First-principles data

dielectric-dependent PBE0 predicts that the amorphous MgO/GaN insulator-semiconductor interface (remark: a learned potential made the glass) has a calculated insulator gap of 5.660 eV.
r2SCAN+rVV10 with HSE06 band edges predicts that the SrCuAs(10-10)/MgRh<sub>2</sub>O<sub>4</sub>(100) heterojunction has a valence offset (film less substrate) of 1.42 eV and a conduction offset (film less substrate) of -1.18 eV.
r2SCAN+rVV10 gives a LaTe(100)/AlGaAs<sub>2</sub>(001) [zincblende (100)] stack a shortest distance across of 2.88 Å and an interface dipole of -1.26 eV.
HSE06 with spin–orbit coupling predicts that Cd0.875Mg0.125Te/Hg0.5625Mg0.4375Te on CdTe(110) has an electron barrier from the first layer into the second of -0.399 eV, a hole barrier from the first layer into the second of -0.087 eV, a calculated first layer's gap of 1.447 eV and a calculated second layer's gap of 0.961 eV.